DFT results

r²SCAN+U gives Ca₂CrSbO₆ (P2₁/c, No. 14) a formation energy from the elements of -2.6 eV/atom.